First-principles data

Task: estimate the HSE06+D3(BJ)//r2SCAN+rVV10 result for a 4-atom Ni cluster on hydroxylated monoclinic HfO2(-111), with 2.3 terminal OH and 2.3 bridging OH per nm² (unreacted with the surface) (remark: the same calculation in r2SCAN+rVV10 missed its lab check).
Answer: ΔE(upright or heaped − flat-lying) 1.00 eV

Task: estimate the rev-vdW-DF2//r2SCAN+rVV10 result for the reaction O-H* + O-SnMe3* → (O)2SnMe2* + CH4 (later ligand exchange; following O-H* + SnMe4 → O-SnMe3* + CH4; the grafted Sn is bonded to one O of the surface) on a-SiO2 surface with an areal OH density of 4.1 × 10¹⁴ cm⁻² (calculated in a cell of 1.45 square nanometers) (remark: not checked against measurements; one patch of a glass that a learned potential made).
Answer: ΔE (reaction, separated products, best site found) -0.33 eV

Q: What does DFT-r2SCAN give for an O atom (bonded to 3 Ga; 2.83 Å from the defect) at an O vacancy holding one H (charge +1; as H on metal; the missing O was bonded to 3 Ga; nearest metals Ga at 1.8 Å, Ga at 2.1 Å, Ga at 2.4 Å, Ga at 3.2 Å and Ga at 3.5 Å) in amorphous form of Ga2O3 (remark: not checked against measurements; a learned potential made the glass; without the cell's charged background, about 0.2 eV higher per unit of positive charge; with the core hole its sign may differ)?
A: The initial-state contribution to the O 1s binding energy shift from the average over O atoms in the defect-free film is 0.47 eV and the O 1s binding energy shift without final-state effects, relative to the same atom in the absence of the defect is -0.21 eV.